Computed values

* ZnCs₄P₂ [R3̄m, rhombohedral], under biaxial strain of -1.6% in the (0001) plane: DFT (PBEsol) ε(0) 9.3
* scheelite WSrO₄ [I4₁/a, tetragonal], +1.5% axial strain in the [110] direction: r2SCAN meta-GGA ε(0) 8.8; vs expt.: unstrained WSrO4 (I41/a): static permittivity 7.9 (ceramic, microwave frequency)
* Ac₂SeSBr₂ [P4̄m2, tetragonal]: DFT (PBEsol) ε(0) 13.0
* Al₂MgGeN₄ [I4̄2m, tetragonal]: r2SCAN meta-GGA ε(0) 8.3
* AuK₄RbSb₂ [R3̄m, rhombohedral]: DFT (PBEsol) (remark: doubtful) ε(0) 14.5
* GaCsPH [P3m1, trigonal]: DFT-LDA ε(0) 11.4
* ordered SrS₀.₂₅Se₀.₇₅ [Pmmm, orthorhombic]: DFT (PBEsol) ε(0) 11.7
* ZrAu₂Cs₂S₃Se [P1, triclinic]: DFT (PBEsol) ε(0) 10.3
* KNa₂PS₄ [I4̄2m, tetragonal]: r2SCAN meta-GGA ε(0) 7.4
* TlKI₂ [R3m, rhombohedral], +4.5% axial strain in the [112̄0] direction: DFT (PBEsol) ε(0) 10.2
* TiCu₄Te₄ [I4̄2m, tetragonal], -0.75% axial strain in the [110] direction: DFT (PBEsol) (remark: doubtful) ε(0) 14.3
* TlAgI₄ [I4̄, tetragonal], at 3 GPa: r2SCAN+D3(BJ)-ATM (remark: doubtful) ε(0) 9.9